DFT results

According to r2SCAN+U+rVV10, tetragonal CrF₈Ti (I4₁/a, no. 88) (remark: the magnetic order is undecided) has a magnetization M of 0.00 μB/atom.
At the r²SCAN level, monoclinic CuO₅Y₃ (C2/m, no. 12) shows a magnetization M of 0.00 μB/atom.
According to r2SCAN+U, hexagonal O₆Ta₃Ti (P6₃22, no. 182) (remark: the magnetic order is undecided) has a magnetization M of 0.10 μB/atom.
According to r²SCAN, orthorhombic GeTi₂Zn₃ (Cmcm, no. 63) has a magnetization M of 0.00 μB/atom.
According to r2SCAN+U, monoclinic NiO₃Pd₂ (C2/m, no. 12) has a magnetization M of 0.02 μB/atom.
According to r²SCAN, CrSnS3 (R3c) has a magnetization M of 0.47 μB/atom.
At the r2SCAN+U level, triclinic CoO₅ScZr (P-1, no. 2) shows a magnetization M of 0.00 μB/atom.
At the r2SCAN+rVV10 level, BiAuO(SO4) (P21/c) shows a magnetization M of 0.00 μB/atom.
At the r²SCAN level, rhombohedral BaC₂ (R-3m, no. 166) shows a magnetization M of 0.00 μB/atom.
At the r²SCAN level, K2RhO3 (Immm) shows a magnetization M of 0.00 μB/atom.
According to r²SCAN, Ti6Mn9Ga2Si (P-3m1) (remark: the magnetic order is undecided) has a magnetization M of 0.07 μB/atom.
According to r²SCAN, rhombohedral Hf₁₁N₁₂ (R-3m, no. 166) has a magnetization M of 0.00 μB/atom.
According to r²SCAN, MnGa2Si3 (Pbcn) has a magnetization M of 0.00 μB/atom.
According to r2SCAN+rVV10, hexagonal InSe (P6₃/m, no. 176) has a magnetization M of 0.00 μB/atom.
At the r2SCAN+U+rVV10 level, tetragonal O₆Ta₂Ti (P4₂/mnm, no. 136) shows a magnetization M of 0.00 μB/atom.
At the r2SCANh level, monoclinic Cs₇In₅O₂₂Si₆ (Pm, no. 6) shows a magnetization M of 0.00 μB/atom.
At the r²SCAN level, monoclinic O₅Si₂Zn (Pc, no. 7) shows a magnetization M of 0.00 μB/atom.
At the r²SCAN level, tetragonal Ba₂Ru₂Sb₄Zn (P-4m2, no. 115) shows a magnetization M of 0.00 μB/atom.
At the r²SCAN level, triclinic La₃Mg₆O₂₈Sb₇ (P-1, no. 2) shows a magnetization M of 0.00 μB/atom.
According to r2SCAN+U, trigonal Cu₅F₂₁Li₃Na₃ (P321, no. 150) has a magnetization M of 0.00 μB/atom.
According to r2SCAN+U, orthorhombic CoF₇NiSc (C222₁, no. 20) has a magnetization M of 0.00 μB/atom.
At the r²SCAN level, paratellurite (O₂Te) shows a magnetization M of 0.00 μB/atom.
At the r2SCAN+U level, CaLaCuFeO5 (P4mm) shows a magnetization M of 0.00 μB/atom.
According to r²SCAN, orthorhombic O₃Sr₅ (Cmcm, no. 63) has a magnetization M of 0.01 μB/atom.